First-principles data

Within rVV10, monoclinic Hf2SnS5Se (Cm, no. 8) is found to have a directionally averaged hole effective mass (harmonic mean) of 0.551 m_0, a G_VRH of 20.70 GPa, an E_Hill of 51.91 GPa and a Poisson's ratio (Hill) of 0.254. A neutral vacant yttrium site in cubic LaYGaAl (F-43m, no. 216) (32-atom supercell, referenced to the pure elements) was studied in r2SCAN meta-GGA (remark: doubtful), where its E_form equals 2.37 eV. Rh4CoAl5 (P4/mmm) was studied in DFT (PBEsol), where its average DOS within approximately ±0.4 eV of the Fermi level equals 0.318 states/eV per atom, its spin polarization P close to the Fermi level equals 5.47 % and its largest on-site spin moment equals 0.339 μ_B. the hexagonal YbCdSn(10-10) surface (P-62m, no. 189) (film 6.5 angstroms in thickness) was studied in SevenNet-0 (machine-learned potential), where its surface energy σ equals 0.82 J/m².